1. In₃PAs₂ (space group C222, orthorhombic): DFT (PBEsol) ΔE relative to the C2221 configuration 1.197 meV/atom